compound  space group  system  functional  remark  result
Nb5W3  R32  -  MACE-MPA-0 (machine-learned potential)  -  formation energy from the elements 0.14 eV per atom
Y2PdAuAl4  Amm2  -  HSE06  doubtful: it includes the strain energy of another functional's geometry  formation energy from the elements -0.86 eV per atom
Cu6SnTeSe4S4  Imm2  -  r2SCAN+rVV10  -  near-Fermi-level density of states (DOS, window half-width ≈ 0.4 eV) 0.300 states/eV per atom
CuRh3  I4/mmm  -  r2SCAN  -  cell volume per atom 13.2 A^3/atom
ordered Sc2Se2.5S0.5  Pm  -  PET-MAD-S 1.6 (machine-learned potential)  -  lowest optical-branch frequency at the BZ center (negative for an imaginary mode) 65.26 cm^-1
Fe4Al3Si  P4/mmm  -  r2SCAN  doubtful: it relaxed to a cell whose proportions differ from the given one's by over 8%  formation energy from the elements -0.23 eV per atom
TiWVC3  P3m1  -  N12  -  formation energy from the elements -0.44 eV per atom
BiSbTe2I2  Pm  -  vdW-DF3-opt2  -  cell volume per atom 37.0 A^3/atom
HfSnS4  P-3m1  1:1 superlattice  r2SCAN+D3(BJ)  -  κL perpendicular to c at room temperature 16.69 W/m-K
Sn3S4Se2  P3m1  -  rVV10  -  me* 0.33 m_e
ordered Hg0.25Cd0.5Zn0.25Te  I-4  -  r2SCAN  -  me* 0.07 m_e
YPdAs  F-43m  -  HSE06  -  cell volume per atom 21.1 A^3/atom
KGeP  R3m  -  PBEsol  doubtful  mean electronic dielectric constant ε∞ 9.390; static refractive index n(0) averaged over directions 3.064
Pb4STe3  C2/m  +1.5% uniaxial strain along [010], other dimensions held  HSE06  -  calculated band-gap energy 1.12 eV
Ti2AuAgAl2  P-6m2  -  r2SCAN  -  cell volume per atom 16.3 A^3/atom
ordered Cd0.75Hg0.25S0.25Se0.25Te0.5  Amm2  -  PET-OMAD-S (machine-learned potential)  -  GH 13.44 GPa; polycrystalline Young's modulus (Hill) 36.77 GPa; highest Gamma-point phonon wavenumber of the calculated cell 247.0 cm^-1; mixing energy relative to Hg4SSeTe2 and Cd4SSeTe2 in the Amm2 structure 5.891 meV per atom; isotropic Poisson ratio (VRH) 0.368; vL (polycrystal) 3.224 km/s